compound & case & theory & remark & barrier to diffusion (highest point of the easiest path through the glass, relative to the lowest site) [eV] \\
\hline
glassy TiSi$_2$O$_6$ & one Ne atom, at one cell's bottleneck, in a ring of 2 Ti, 4 Si and 6 O atoms, centred 1.91 Å from the nearest atom of the undisturbed glass, closest contact Ne to O 2.45 Å & r2SCAN on r2SCAN+rVV10 geometries & not checked against measurements; a learned potential made the glass; counted from a lower form of the glass & 0.53 \\